First-principles data

According to CCSD(T)//ωB97X-D3(BJ), the reaction SiFCl2Br(g) + e⁻ → SiCl2Br⁺(g) + F⁻(g) + e⁻ (remark: not checked against measurements) has a 0 K thermochemical limit for the reaction of 10.99 eV. According to B2GP-PLYP-D3(BJ)//ωB97X-D3(BJ), the gas-phase dissociative electron attachment e⁻ + MoO2Cl(NMe2) → MoOCl(NMe2) + O⁻ (remark: not checked against measurements; a ground state's spin is unsure) has a 0 K thermochemical limit for the reaction of 5.52 eV. At the B2GP-PLYP-D3(BJ)//ωB97X-D3(BJ) level, the gas-phase ion-pair formation e⁻ + GeHI3 → GeI3⁺ + H⁻ + e⁻ (remark: not checked against measurements) shows a 0 K thermochemical limit for the reaction of 9.88 eV. At the B2GP-PLYP-D3(BJ)//ωB97X-D3(BJ) level, the reaction GaF2(OH)(g) + e⁻ → GaF2(g) + OH⁺(g) + 2e⁻ (remark: not checked against measurements) shows a 0 K thermochemical limit for the reaction of 17.18 eV. At the PBE0-D3(BJ)//ωB97X-D3(BJ) level, the gas-phase dissociative ionization e⁻ + Ge(OH)(OiPr) → Ge(OiPr) + OH⁺ + 2 e⁻ (remark: not checked against measurements) shows a 0 K thermochemical limit for the reaction of 17.34 eV. According to ωB97M-V//ωB97X-D3(BJ), the gas-phase dissociative electron attachment e⁻ + BH2(OiPr) → BH2⁻ + OiPr (remark: not checked against measurements; a ground state's spin is unsure) has a 0 K thermochemical limit for the reaction of 5.82 eV. At the PBE0-D3(BJ)//ωB97X-D3(BJ) level, the gas-phase dissociative ionization e⁻ + iPr-fmd → (CH3)2CHNCH + NiPr⁺ (rearranged) + 2 e⁻ (parent molecule: the neutral radical of the N,N'-diisopropylformamidinato ligand) (remark: not checked against measurements) shows a 0 K thermochemical limit for the reaction of 10.01 eV. At the PBE0-D3(BJ)//ωB97X-D3(BJ) level, the Br-loss channel forming TaClBr2⁻ in DEA to gaseous TaClBr3 (remark: not checked against measurements) shows a 0 K thermochemical limit for the reaction of 2.22 eV. At the CCSD(T)//ωB97X-D3(BJ) level, the gas-phase dissociative electron attachment e⁻ + SiEt(OMe) → Si(OMe)⁻ + C2H5 (remark: not checked against measurements) shows a 0 K thermochemical limit for the reaction of 2.50 eV. According to r2SCAN-D4//ωB97X-D3(BJ), the gas-phase dissociative electron attachment e⁻ + ZrCp(NH2)2 → Zr(NH2)2⁻ + Cp (remark: not checked against measurements) has a 0 K thermochemical limit for the reaction of 4.02 eV. At the ωB97M-V//ωB97X-D3(BJ) level, the gas-phase dissociative electron attachment e⁻ + ZnCp2 → ZnCp⁻ + Cp (remark: not checked against measurements) shows a 0 K thermochemical limit for the reaction of 0.68 eV. According to B2GP-PLYP-D3(BJ)//ωB97X-D3(BJ), the gas-phase dissociative electron attachment e⁻ + Ge(OH)(OiPr) → Ge(OH) + OiPr⁻ (remark: not checked against measurements) has a 0 K thermochemical limit for the reaction of 2.36 eV.